| crystal | space group | method | remark | result |
|---|---|---|---|---|
| C$_4$H$_{10}$Cl$_3$N$_2$O$_2$U | P$\bar{1}$, triclinic | r²SCAN+rVV10 | - | net magnetic moment μ 0.00 μB per atom |
| ZrCo$_2$Zn | P4/mmm, tetragonal | DFT (r2SCAN) | - | L* value 79; a* value 0.00; color parameter b* 1; chroma C* 1 |
| HfP2O6F2 | P-3m1 | r²SCAN+rVV10 | - | enthalpy of formation -3.01 eV atom⁻¹ |
| Mg2ZnCrN4 | I-42m | DFT (r2SCAN) | - | second-order elastic constant C$_{11}$ 212 GPa; second-order elastic constant C$_{12}$ 112 GPa; second-order elastic constant C$_{13}$ 116 GPa; second-order elastic constant C$_{33}$ 209 GPa; second-order elastic constant C$_{44}$ 80.5 GPa; second-order elastic constant C$_{66}$ 89.9 GPa |
| K$_2$Te$_3$ | Pnma, orthorhombic | r²SCAN+rVV10 | - | energy separation ΔE to the next valence band 0.00 eV |
| La$_5$Sb$_3$ | P6$_3$/mcm, hexagonal | r²SCAN+rVV10 | - | computed energy gap including spin-orbit interaction 0.00 eV |
| Ti$_3$Co$_2$Ir | P$\bar{3}$m1, trigonal | DFT (r2SCAN) | metallic, and in good metals electrons carry most of the heat | B/G 2.08; longitudinal speed of sound 5.86 km s⁻¹; transverse elastic wave velocity v$_t$ 3.17 km s⁻¹; Debye sound velocity v$_D$ 3.54 km s⁻¹; θ$_{Debye}$ 438 K; κ$_{ph}$,min 1.2 W m⁻¹ K⁻¹ |
| VRhIrPt | Pmmm | DFT (r2SCAN) | - | resistivity–mean free path product along the worst axis 8.16 ×10⁻¹⁶ Ω m²; degree of transport spin polarisation 16 % |